{"formula": "Pb6SnS7", "sg": "Immm", "xc": "HSE", "theoretical widest gap in the density of states around E_F [eV]": 0.608, "theoretical ε(lowest unoccupied) − ε(highest occupied) [eV]": 0.608}
{"formula": "tetragonal MgF₂(110)", "case": "9.8 Å thick layer", "xc": "r²SCAN+D4", "VBM depth below vacuum [eV]": 9.21}
{"formula": "ZrWN", "sg": "P4/nmm", "case": "F substituting for N, 1 in 8", "xc": "r²SCAN+SOC", "near-Fermi-level density of states (DOS, window half-width ≈ 0.4 eV) [states/eV per atom]": 0.816}
{"formula": "tau-MnAl", "sg": "P4/mmm", "experiment": "a = 2.77, c = 3.54 Å (τ, tetragonally distorted CsCl type)", "xc": "r²SCAN", "lattice constant a [Å]": 2.722, "unit cell dimension c [Å]": 3.619}